When an O atom (bonded to 2 In and 1 Ga; 3.92 Å from the defect) at an O vacancy holding two H (charge +2; as one H on metal and a hydroxyl; the missing O was bonded to 3 In and 1 Zn; nearest metals In at 2.1 Å, In at 2.1 Å, In at 2.6 Å, Zn at 2.7 Å and Ga at 3.2 Å) in amorphous InGaZnO4 generated with a cooling rate of 3 K/ps is calculated with LAK on r2SCAN geometries (remark: such values missed their lab check; a learned potential made the glass), the ¹⁷O C_Q is 5.44 MHz.